| Formula | Space group | Case | Theory | Remark | Result |
|---|---|---|---|---|---|
| Sc5SiTe4 | I4/m | - | DFT-r2SCAN | - | density of states within about 0.4 eV of the Fermi energy 0.520 states/eV per atom |
| CuGaAl | P4/nmm, No. 129 | - | optB88-vdW | doubtful: it includes the strain energy of another functional's geometry | ΔHf -0.15 eV/atom |
| LaPd2Ga | P6_3/mmc, No. 194 | (10-10)-oriented surface, 11.4 Å thick film | DFT-HSE06 | - | computed bandgap energy 0.00 eV |
| ordered FeAsTe0.25Se0.75 | P1, No. 1 | - | DFT-r2SCAN | doubtful | electron effective mass m* 1.96 m₀ |
| CaAl3Ge | P1, No. 1 | Ca-site Sr (Sr_Ca), 1-in-5 replacement | GAM | - | density of states within about 0.4 eV of the Fermi energy 0.408 states/eV per atom |
| MgZn2WO6 | R3, No. 146 | Zn-site In (In_Zn) (3-fold site), 1-in-8 replacement | AM05 | doubtful: the moment doesn't fit the electron count, so bands are partly filled on this k-mesh | net spin magnetic moment per cell 0.785 μB; largest atomic spin magnetic moment 0.168 μB |
| Pd5Te | Cmmm, No. 65 | - | TM | - | density of states within about 0.2 eV of the Fermi energy 0.719 states/eV per atom |
| Zr2CoSi2 | C2/m, No. 12 | - | r²SCAN+rVV10 | - | ΔHf -0.91 eV/atom |
| Ni4Al | Imma, No. 74 | (001)-oriented surface, 17.8 Å thick film | DFT-PBEsol | - | E_surf 2.45 J/m² |
| Mg2NiCu | Fm-3m | - | DFT (LDA) | - | softest optical mode frequency at q = 0 (negative if unstable) 120.1 cm⁻¹ |
| Ba8AuN2 | C2/m, No. 12 | Ba-site Sr (Sr_Ba) (6-fold site), with 12.5% strontium | DFT-r2SCAN | - | density of states within about 0.4 eV of the Fermi energy 0.812 states/eV per atom |
| P4N6O | Pnnm, No. 58 | (010)-oriented surface, 3.4 Å thick film | DFT-PBEsol | - | E_surf 1.34 J/m² |